PBEsol gives the band of the antisymmetric C-H stretch of CH3 bonded to C (2 modes per cell) at the reacting site before the step O-H* + O-Ru(EtCp)* → (O)2Ru* + EtCpH (earlier: Ru(EtCp)(dmpd) binds at O-H and loses dmpd as Hdmpd; dmpd = 2,4-dimethylpentadienyl) on amorphous SiO2 with 4.1 OH per nm² (1.5 nm² cell) (remark: not checked against measurements; one small patch, and a learned potential made the glass) an infrared intensity (per cell, field normal to the surface) of 0.1 km/mol.

r²SCAN+rVV10 predicts that the band of the symmetric W-F stretch of F bonded to Ru and W (one mode per cell) at the reacting site after the step WF6 → WF5* + F* on bare Ru(0001) surface (1.0 nm² cell) (remark: not checked against measurements; the product may have lower forms) has an infrared intensity (per cell, field normal to the surface) of 5.2 km/mol.

PBEsol predicts that the band of the umbrella of SiH3 bonded to Ge (mixed with the umbrella of SiH3 bonded to Si; one mode per cell) at the reacting site after the step Si2H6(g) → SiH3* + SiH3* (at two bonded surface atoms (bare Si and bare Ge)) on otherwise hydrogen-terminated Si(110) surface (1.3 nm² cell) (remark: not checked against measurements; the product may have lower forms; rough, from few k-points) has an infrared intensity (per cell, summed over both in-plane directions) of 330 km/mol.

PBEsol gives the band of the umbrella of CH3 bonded to C (mixed with the wag of CH2 bonded to C and O; 3 modes per cell) at the reacting site after the step O-H* + Si(OEt)4 → O-Si(OEt)3* + EtOH on a-InGaZnO4 with 6.9 surface OH sites per nm² (1.2 nm² cell) (remark: not checked against measurements; one small patch, and a learned potential made the glass; the product may have lower forms) an infrared intensity (per cell, field normal to the surface) of 2.5 km/mol.

PBEsol gives the band of the O-H stretch of hydrogen-bonded OH bonded to two Hf (one mode per cell) at the reacting site after the step O-H* + ZrCl4 → O-ZrCl3* + HCl on hydroxylated monoclinic HfO2(-111), with 2.3 terminal OH and 2.3 bridging OH per nm² (1.3 nm² cell) (remark: not checked against measurements; the product may have lower forms) an infrared intensity (per cell, field normal to the surface) of 34 km/mol.

PBEsol predicts that the band of the N-H stretch of weakly hydrogen-bonded NH bonded to three Al (one mode per cell) at the reacting site before the step N-H* + N-Hf(NH2)3* → (N)2Hf(NH2)2* + NH3 (earlier: HfCl4 binds at N-H and loses Cl as HCl, then NH3 replaces the grafted group's Cl with NH2, releasing HCl (three times)) on AlN(10-10), with one NH2 on each top Al and one H on each top N (0.9 nm² cell) (remark: not checked against measurements; another conformer than in r2SCAN+rVV10; rough, from few k-points) has an infrared intensity (per cell, summed over both in-plane directions) of 10 km/mol.

rev-vdW-DF2 gives the band of the rock of CH3 bonded to N (the 2nd highest in wavenumber of 3 such; one mode per cell) at the reacting site after the step SiMe3(NMe2) → SiMe3* + NMe2* on pristine GaN(10-10) (1.0 nm² cell) (remark: not checked against measurements; the product may have lower forms) an infrared intensity (per cell, field normal to the surface) of 0.0 km/mol.

PBEsol gives the band of the symmetric C-H stretch of CH3 bonded to N (one mode per cell) at the reacting site after the step SiMe3(NMe2) → SiMe3* + NMe2* on pristine InP(110) (1.5 nm² cell) (remark: not checked against measurements; the product may have lower forms) an infrared intensity (per cell, field normal to the surface) of 0.9 km/mol.

r²SCAN+rVV10 gives the band of the rock of CH3 bonded to N (mixed with the rock of CH3 bonded to C; the 3rd highest in wavenumber of 3 such; 2 modes per cell) at the reacting site after the step Hf(NEtMe)4 → Hf(NEtMe)3* + NEtMe* on β-Si3N4(0001) with no adsorbed species (1.5 nm² cell) (remark: not checked against measurements; the product may have lower forms) an infrared intensity (per cell, field normal to the surface) of 1.2 km/mol.

r²SCAN+rVV10 predicts that the band of the C-C stretch of CH bonded to two C and Pt (mixed with the bend of CH bonded to two C and Pt; the higher in wavenumber of 2 such; one mode per cell) at the reacting site after the step Pt(MeCp)Me3 → C9H15Pt* + H* (Pt(MeCp)Me3 dissociates at a C-H bond of the ring's methyl) on Ir(111), with a quarter layer of O in fcc hollows (2×2) (1.0 nm² cell) (remark: not checked against measurements; the product may have lower forms) has an infrared intensity (per cell, field normal to the surface) of 2.5 km/mol.

PBEsol predicts that the band of the rock of CH3 bonded to Si (mixed with the antisymmetric Si-C stretch of CH3 bonded to Si; the 3rd highest in wavenumber of 3 such; 2 modes per cell) at the reacting site after the step S-H* + SiMe3(NMe2) → S-SiMe3* + HNMe2 on zinc-blende ZnS(110), with one H2S for each top Zn, a third of them split into SH and H (1.2 nm² cell) (remark: not checked against measurements; the product may have lower forms) has an infrared intensity (per cell, field normal to the surface) of 0.0 km/mol.